- alpha-quartz SiO₂, nitrogen–gallium defect pair (NO–GaSi), charge +1, spin 1/2, about C1 symmetry, nucleus: O with 2 Si at 1.58 to 1.61 Å, 3.55 Å from the atom with the most spin: r2SCAN on HSE06 geometries ¹⁷O nuclear quadrupole coupling e²Qq/h -4.99 MHz, integrated spin magnetization in the atom's Voronoi volume 0.011 electrons
- monoclinic HfO2 (P21/c), Ag on Hf's site: r2SCAN with HSE06 band edges (remark: less sure for a partly filled d or f shell; the host's gap may be too narrow) (3−/2−) defect level above the top of the valence band 3.04 eV, (3−/2−) defect level below the bottom of the conduction band 2.65 eV
- amorphous 3:1:1 indium-gallium-zinc oxide, O atom (bonded to 2 In and 1 Ga at 1.82 to 2.13 Å), melt-quench model no. 3, without defects: HSE06 on r2SCAN geometries (remark: such values missed their lab check; a learned potential made the glass) nuclear quadrupole coupling constant C_Q of ¹⁷O 4.44 MHz
- F-terminated Si(100)-(2×1) (one F per dimer atom), etch step (*Si)2(*SiF)Si• + CH2F2(g) → (*Si)2(*SiF)SiF + CH2F(g) (the dangling bond taking F from CH2F2), simulation cell of 1.18 nm²: r2SCAN+rVV10 (remark: this method missed its lab check on barriers; semilocal DFT tends to lower or remove radicals' barriers) Ea (from the adsorbed state) 0.87 eV, transition-state energy relative to the separated reactants 0.42 eV, reverse barrier from the adsorbed products 1.38 eV, overall activation barrier including desorption (largest uphill energy difference from any state to a later one) 0.87 eV
- amorphous In-Ga-Zn oxide (In:Ga:Zn = 4:1:1), O atom (bonded to 2 In and 1 Ga; 2.44 Å from the defect) at an O vacancy holding two H (charge 0; as two H on metals; the missing O was bonded to 2 In, 1 Ga and 1 Zn; nearest metals Ga at 2.0 Å, In at 2.4 Å, Zn at 2.4 Å, In at 2.5 Å and In at 3.2 Å): LAK on r2SCAN geometries (remark: such values missed their lab check; a learned potential made the glass) nuclear quadrupole coupling constant C_Q of ¹⁷O 5.39 MHz
- the gas-phase ion-pair formation e⁻ + Rh(dmae) → Rh⁻ + dmae⁺ (rearranged) + e⁻, dmae: 2-dimethylaminoethoxo: r2SCAN-D4//ωB97X-D3(BJ) (remark: not checked against measurements; a ground state's spin is unsure; an atom's spin-orbit lowering may be too small) thermochemical threshold Eth(0 K) 7.29 eV
- InGaZnO₄ in the amorphous phase, O atom (bonded to 2 Ga and 1 Zn; 2.60 Å from the defect) at an O vacancy holding one H (charge -1; as H on metal; the missing O was bonded to 1 In, 2 Ga and 1 Zn; nearest metals Ga at 1.8 Å, Ga at 2.1 Å, In at 2.3 Å, Zn at 2.4 Å and In at 3.7 Å): r²SCAN (remark: such values missed their lab check; a learned potential made the glass; metals trap two of the electrons, and in HSE06 such forms are almost never as stable as charge +1) nuclear quadrupole coupling constant C_Q of ¹⁷O 5.67 MHz, η (EFG) 0.61
- gas-phase ion-pair formation e⁻ + InCl(OMe) → In(OMe)⁺ + Cl⁻ + e⁻: CCSD(T)//ωB97X-D3(BJ) (remark: not checked against measurements) thermochemical threshold Eth(0 K) 6.78 eV
- polar orthorhombic (Pca21) Hf0.5Zr0.5O2 with Sn on 6.25% of the cation sites, (001) film at +2% biaxial strain, one quasi-random Hf15Zr15Sn2O64 cell: r2SCAN+rVV10 (remark: not checked against measurements) lattice constant a 5.360 Å, lattice parameter b 5.137 Å, c-axis lattice parameter 5.016 Å
- 4H-SiC (P6₃mc), vanadium substituting for silicon, Si_k site, net magnetic moment 1 μB when the charge is 0 and 2 μB when it is -1: HSE (remark: such barriers missed their lab check, and real ones can be far lower) Eb,n (classical, CC diagram, q = 0 before capture) 0.46 eV, Marcus-theory energy barrier to electron capture, initial charge 0 0.42 eV, Marcus barrier for valence-band hole capture by the -1 charge state 1.65 eV
- the aqueous cleavage of the Si-O bond of Si(OH)2-O in the ring Si(OH)2O(Si(OH)2O)3 (a cluster model of SiO2) by HF with H3O⁺, 3 further explicit waters, etchant at 1 mol/L, its parts already together, associative path: LC-ωPBE-D3(BJ)/SMD//B3LYP-D4 (remark: this method missed its lab check) largest free energy barrier at 25 °C measured from the reactants or any preceding minimum 48.3 kJ mol⁻¹, log₁₀(k_TST/s⁻¹) per bond (25 °C, [preassociated etchant] = 1 M) 4.3
- p(2×1)-O/Mo(110) (0.5 ML, threefold hollow), N atom (in C3H3N2; bonded to 2 C, and to 2 Mo of the surface) of reacted imidazole (split into C3H3N2 (on Mo) and H (on Mo)), coverage = 0.89/nm2: PBEsol ΔSCF on r2SCAN+rVV10 geometries (remark: its lab check passed, but had no case like this; other products may be lower) binding energy of the N 1s photoemission line (zero at the Fermi level, calibrated using one measured line) 399.23 eV